{"formula": "monoclinic ordered In0.5Ga0.5P0.75As0.25", "sg": "Pm", "xc": "GFN1-xTB (tight binding)", "volume [Å³/atom]": 24.3}
{"formula": "rhombohedral NiCo3Ge3Si", "sg": "R3", "xc": "DFT (PBEsol)", "volume [Å³/atom]": 11.7}
{"formula": "monoclinic Pb7SnS6Se2", "sg": "C2/m", "case": "-0.5% biaxial strain in the (100) plane", "xc": "DFT (r2SCAN)", "volume [Å³/atom]": 27.0}
{"formula": "tetragonal Sr3Sc2O6", "sg": "I4/mmm", "xc": "DFT (r2SCAN)", "volume [Å³/atom]": 15.1}